Calculated properties

monoclinic HfO2 (space group P21/c), interstitial Mo, net spin 0 μB at charge +6 and 1 μB at charge +5 | r2SCAN meta-GGA (remark: an unsure charge correction; one charge would lose its carrier to a band; such energies were too low in their lab check) | vertical emission energy if radiative (electron capture at charge +6): 3.95 eV